Simulation summary

Crystal & System & Method & CBM depth below vacuum [eV] \\
\hline
GaGeTe & sheet & RPBE & 4.12 \\
FeOCl-type BrNTi & sheet, 2 layers & PBE+D3(BJ) & 5.62 \\